DFT results

With PBE+D3(BJ), we obtain for a 2D sheet of VScAs<sub>2</sub>Br<sub>2</sub> in Pm (2 layers thick) (remark: doubtful) an ionization potential of 5.49 eV. Calculations on the (010) surface of Ge3Si2C in Cm (3.6 Å film) with r²SCAN yield an EA of 4.21 eV. With PW91, we obtain for BaPSe<sub>3</sub>(010) surface in P2<sub>1</sub>/c (d<sub>slab</sub> = 12.2 Å) a workfunction of 4.44 eV. Calculations on VGeO<sub>4</sub> in Cmmm with PBEsol (remark: without LO-TO splitting) yield a highest optical phonon frequency at Γ of 798 cm-1. Calculations on Al<sub>2</sub>SbAs in P-4m2 with PBEsol yield a polycrystalline shear modulus in the Voigt-Reuss-Hill approximation of 33.18 GPa, a modulus of elasticity (Hill average) of 84.40 GPa, a C11 of 112.5 GPa and a C12 of 26.23 GPa. Calculations on a (001)-oriented surface of molybdenum cobalt boride MoCo<sub>2</sub>B<sub>4</sub> in Immm (d<sub>slab</sub> = 18.5 Å) with PBEsol yield an average nearest-neighbour interatomic distance of 1.922 angstrom, a film thickness t from the outermost nuclear positions of 16.75 angstrom and a closest atom–atom distance of 1.780 angstrom. With optB88-vdW, we obtain for a 2D sheet of BiSbSTe<sub>2</sub> in R3m (3 layers thick) (remark: doubtful) an ionization potential of 4.21 eV. Calculations on WSTe in R3m with r²SCAN yield a computed E<sub>g</sub>^dir of 1.767 eV.